hydroxylated monoclinic HfO2(-111) slab carrying 2.3 bridging and 2.3 terminal OH groups per square nanometer, band of the Ru-C stretch of CH bonded to two C and Ru (2 modes per cell) at the reacting site after the step O-H* + Ru(EtCp)(dmpd) → O-Ru(EtCp)* + Hdmpd (dmpd = 2,4-dimethylpentadienyl), A_cell = 1.3 nm² by rev-vdW-DF2 (remark: not checked against measurements; the product may have lower forms) → infrared intensity (per cell, field normal to the surface) 2.6 km/mol
hydroxylated monoclinic ZrO2(001), with 7.5 bridging OH per nm², band of the rock of CH3 bonded to Si (the highest in wavenumber of 3 such; 3 modes per cell) at the reacting site after the step O-H* + SiMe3(NMe2) → O-SiMe3* + HNMe2, 1.1 nm² cell by DFT-PBEsol (remark: not checked against measurements; the product may have lower forms; rough, from few k-points) → infrared intensity (per cell, summed over both in-plane directions) 310 km/mol